Sc$_3$AlN$_4$ (space group Pm-3m) was studied in DFT (LDA), where its density equals 4.364 g/cm3, its mean distance to the closest neighbouring atom equals 2.180 Å, its cell length a equals 4.360 Å and its avg. NN distance at the Al site (6 neighbors) equals 2.180 Å.
niobium dioxide (NbO$_2$) (space group I4$_1$/amd) was studied in DFT-PBE, where its density equals 5.755 g/cm3, its mean distance to the closest neighbouring atom equals 2.017 Å, its cell length a equals 4.033 Å, its lattice parameter c equals 8.862 Å and its avg. NN distance at the Nb site (6 neighbors) equals 2.065 Å. As measured, NbO2 (I41/a) has a density of 5.9 g/cm³ (single crystal, 293 K).
Within DFT-r2SCAN, La$_3$TiO$_6$ (space group P-62m) is found to have a density of 4.601 g/cm3, a mean distance to the closest neighbouring atom of 2.135 Å, a cell length a of 7.301 Å, a lattice parameter c of 4.382 Å and an avg. NN distance at the La site (5 neighbors) of 2.390 Å.
AgCuN (space group Cmce) was studied in DFT-PBEsol, where its density equals 7.778 g/cm3, its mean distance to the closest neighbouring atom equals 1.944 Å, its cell length a equals 8.521 Å, its unit-cell parameter b equals 7.197 Å, its lattice parameter c equals 5.164 Å and its minimum Ag–neighbor distance d$_{min}$ equals 2.142 Å.
W$_2$Ti$_2$S$_3$Se$_5$ (space group P3m1) was studied in PBE+D3(BJ), where its density equals 6.801 g/cm3, its mean distance to the closest neighbouring atom equals 2.476 Å, its cell length a equals 3.303 Å, its lattice parameter c equals 24.67 Å and its avg. NN distance at the Ti site (6 neighbors) equals 2.476 Å.
C$_2$GeSi$_5$ (space group Cmm2) was studied in DFT-r2SCAN, where its density equals 3.260 g/cm3, its mean distance to the closest neighbouring atom equals 2.074 Å, its cell length a equals 6.883 Å, its unit-cell parameter b equals 6.970 Å, its lattice parameter c equals 5.035 Å and its avg. NN distance at the C site (4 neighbors) equals 2.018 Å.
In$_5$Al$_3$N$_8$ (space group P3m1) was studied in DFT-r2SCAN, where its density equals 5.847 g/cm3, its mean distance to the closest neighbouring atom equals 2.000 Å, its cell length a equals 3.370 Å, its lattice parameter c equals 22.15 Å and its avg. NN distance at the In site (4 neighbors) equals 2.128 Å.
Within rev-vdW-DF2, Zn$_2$SeTe (space group C2/m) is found to have a density of 5.858 g/cm3, a mean distance to the closest neighbouring atom of 2.625 Å, a cell length a of 13.42 Å, a unit-cell parameter b of 3.745 Å, a lattice parameter c of 7.614 Å and a β angle of the conventional unit cell of 92.22 °.
CdZnTe$_2$ (space group R3m) was studied in DFT-PBE, where its density equals 5.480 g/cm3, its mean distance to the closest neighbouring atom equals 2.726 Å, its cell length a equals 4.518 Å, its lattice parameter c equals 22.27 Å and its avg. NN distance at the Cd site (4 neighbors) equals 2.830 Å.
Within DFT-PBE, Cs$_3$ScI$_6$ (space group Fm-3m) is found to have a density of 3.598 g/cm3, a mean distance to the closest neighbouring atom of 3.316 Å, a cell length a of 13.05 Å and a mean first-shell distance at the Cs site of 4.430 Å.
cubic perovskite GeTiO$_3$ was studied in DFT-PBE, where its density equals 4.789 g/cm3, its mean distance to the closest neighbouring atom equals 2.101 Å, its cell length a equals 3.880 Å and its avg. NN distance at the Ge site (12 neighbors) equals 2.744 Å.
HfSSe (space group P3m1) was studied in PBE+D3(BJ), where its density equals 6.982 g/cm3, its mean distance to the closest neighbouring atom equals 2.595 Å, its cell length a equals 3.662 Å, its lattice parameter c equals 23.72 Å and its avg. NN distance at the Hf site (6 neighbors) equals 2.606 Å.
Within PBE+D3(BJ), SbB7N8 (space group P-6m2) is found to have a density of 3.002 g/cm3, a mean distance to the closest neighbouring atom of 1.608 Å, a cell length a of 2.784 Å, a lattice parameter c of 25.50 Å and an avg. NN distance at the Sb site (3 neighbors) of 1.607 Å.
Within DFT (LDA), Ga3N2P (space group Imm2) is found to have a density of 5.488 g/cm3, a mean distance to the closest neighbouring atom of 2.001 Å, a cell length a of 3.364 Å, a unit-cell parameter b of 10.16 Å, a lattice parameter c of 4.749 Å and a mean first-shell distance at the Ga site of 1.974 Å.
Within DFT-PBEsol, Pd$_2$CoNiGe$_2$ (space group P-6m2) is found to have a density of 10.17 g/cm3, a mean distance to the closest neighbouring atom of 2.466 Å, a cell length a of 4.069 Å, a lattice parameter c of 5.417 Å and an avg. NN distance at the Co site (3 neighbors) of 2.349 Å.
Within DFT-PBEsol, ScAl$_2$Sb$_3$ (space group P-6m2) is found to have a density of 5.429 g/cm3, a mean distance to the closest neighbouring atom of 2.845 Å, a cell length a of 4.102 Å, a lattice parameter c of 9.742 Å and an avg. NN distance at the Sb site (6 neighbors) of 2.873 Å.